(101)-oriented alpha-cristobalite SiO₂ with 4.9 Q3 Si-OH surface sites per nm², gain peak (mostly the symmetric C-H stretch of CH3 bonded to N) in the infrared difference spectrum (after less before, reacting groups only, field normal to the surface, 20 cm-1 line width) of the step B-O-H* + Hf(NMe2)4 → B-O-Hf(NMe2)3* + HNMe2 (earlier: BCl3 binds at O-H and loses Cl as HCl, then H2O replaces the grafted group's Cl with OH, releasing HCl (twice)), 1.6 nm² cell by r2SCAN+rVV10 (remark: such values missed their lab check in r2SCAN+rVV10; the product may have lower forms) => harmonic wavenumber 2938 1/cm